With r2SCAN, we obtain for La2Ti2O5Se2 [C2/m] (at 300 K) a median speed (heat carriers along the worst direction) of 2.2 km/s and a median lifetime (heat carriers along the worst direction) of 33 ps. With r2SCAN+rVV10, we obtain for trigonal Ca₂SnBr₆ [P-31m, trigonal] (calculated at 300 K) a median speed (heat carriers along the best direction) of 1.2 km/s and a median lifetime (heat carriers along the best direction) of 5.3 ps. With r2SCAN+rVV10, we obtain for Ba2ScAlS5 [Cmc21] (at 600 K) a median speed (heat carriers along the best direction) of 1.6 km/s and a median lifetime (heat carriers along the best direction) of 3.8 ps. Calculations on ZrGeTe4 [Cmc21] (at 300 K) with r2SCAN+rVV10 yield a median speed (heat carriers along the worst direction) of 1.1 km/s and a median lifetime (heat carriers along the worst direction) of 75 ps. Calculations on CrI3 [C2/m] (at 600 K) with r2SCAN+U+rVV10 yield a median speed (heat carriers along the worst direction) of 1.0 km/s and a median lifetime (heat carriers along the worst direction) of 14 ps. Calculations on orthorhombic SrCuScSe₃ [Cmcm, orthorhombic] (calculated at 300 K) with r2SCAN yield a median speed (heat carriers along the worst direction) of 2.0 km/s and a median lifetime (heat carriers along the worst direction) of 16 ps. With r2SCAN, we obtain for orthorhombic Y₃CrS₆ [Pnnm, orthorhombic] (calculated at 300 K) a median speed (heat carriers along the best direction) of 2.2 km/s and a median lifetime (heat carriers along the best direction) of 5.1 ps. Calculations on monoclinic TlHgO [C2/m, monoclinic] (calculated at 300 K) with r2SCAN+rVV10 yield a median speed (heat carriers along the best direction) of 1.3 km/s and a median lifetime (heat carriers along the best direction) of 9.3 ps. With r2SCAN+rVV10, we obtain for orthorhombic BaYCuTe₃ [Cmcm, orthorhombic] (calculated at 600 K) a median speed (heat carriers along the best direction) of 1.5 km/s and a median lifetime (heat carriers along the best direction) of 4.9 ps. Calculations on α-diarsenic triselenide (calculated at 600 K) with r2SCAN+rVV10 yield a median speed (heat carriers along the best direction) of 1.3 km/s and a median lifetime (heat carriers along the best direction) of 5.1 ps. Calculations on rhombohedral AuGaS₂ [R-3m, rhombohedral] (calculated at 600 K) with r2SCAN yield a median speed (heat carriers along the worst direction) of 1.8 km/s and a median lifetime (heat carriers along the worst direction) of 4.8 ps. With r2SCAN+U+rVV10, we obtain for monoclinic KMgTiCl₆ [C2/c, monoclinic] (calculated at 300 K) a median speed (heat carriers along the worst direction) of 1.1 km/s and a median lifetime (heat carriers along the worst direction) of 3.1 ps.